Computed values

PBEsol+DMFT gives orthorhombic TaNi₃ a maximum PM-phase persistent d-shell moment of 0.059 μB, a largest equal-time local magnetic moment of any d shell of 1.035 μB and a mass enhancement m*/m of 1.261.

PBEsol+DMFT gives OsAg₂CuO₄ (P2/m) a maximum PM-phase persistent d-shell moment of 0.484 μB, a largest equal-time local magnetic moment of any d shell of 0.909 μB and a mass enhancement m*/m of 1.812.

PBEsol+DMFT predicts that Y₅TiZn₆ (Immm) has a maximum PM-phase persistent d-shell moment of 0.587 μB, a largest equal-time local magnetic moment of any d shell of 1.845 μB and a mass enhancement m*/m of 1.131.

PBEsol+DMFT gives Mn2GeSe4 (I-42m) (-1.6% uniaxial strain along [001]) a maximum PM-phase persistent d-shell moment of 4.703 μB and a largest equal-time local magnetic moment of any d shell of 4.735 μB.

PBEsol+DMFT gives IrCo5Ni4 (P3m1) a maximum PM-phase persistent d-shell moment of 0.832 μB, a largest equal-time local magnetic moment of any d shell of 1.632 μB and a mass enhancement m*/m of 2.078.

PBEsol+DMFT predicts that LaMnOTe₂ (C2/m) has a maximum PM-phase persistent d-shell moment of 4.350 μB and a largest equal-time local magnetic moment of any d shell of 4.410 μB.

PBEsol+DMFT predicts that TaFe₆Zn (P4/mmm) has a maximum PM-phase persistent d-shell moment of 1.525 μB and a largest equal-time local magnetic moment of any d shell of 2.178 μB.

PBEsol+DMFT predicts that C₁₆H₂₈CuN₂O₂ (C2/c) has a maximum PM-phase persistent d-shell moment of 0.814 μB and a largest equal-time local magnetic moment of any d shell of 0.924 μB.

PBEsol+DMFT predicts that Cr2OSBr2 (Pmmn) has a maximum PM-phase persistent d-shell moment of 3.088 μB and a largest equal-time local magnetic moment of any d shell of 3.265 μB.

PBEsol+DMFT gives Sc₃TiO (Pm-3m) (at the lattice parameters of Sc₃SnO) a maximum PM-phase persistent d-shell moment of 0.977 μB, a largest equal-time local magnetic moment of any d shell of 1.890 μB and a mass enhancement m*/m of 1.444.

PBEsol+DMFT gives Sc₃CoPt₂ (P4/mmm) (at 12 GPa) a maximum PM-phase persistent d-shell moment of 0.376 μB, a largest equal-time local magnetic moment of any d shell of 1.467 μB and a mass enhancement m*/m of 1.333.

PBEsol+DMFT gives Ta2Co (I4/mcm) a maximum PM-phase persistent d-shell moment of 0.089 μB, a largest equal-time local magnetic moment of any d shell of 1.435 μB and a mass enhancement m*/m of 1.077.